Calculated properties

## LiAu2 (P-3m1), +2.4% biaxial strain in the (0001) plane
DFT-LDA results
computed band gap: 0.00 eV

## orthorhombic Ti3MoAl8 (Imm2, orthorhombic), +3% biaxial strain in the (001) plane
DFT (r2SCAN) results
computed band gap: 0.00 eV

## cubic InB3P4 (P-43m, cubic), +2.4% uniaxial strain along [111]
WC results
computed band gap: 0.00 eV

## tetragonal Ga3AsSb2 (I-4m2, tetragonal)
PBEsol0 results
computed band gap: 1.25 eV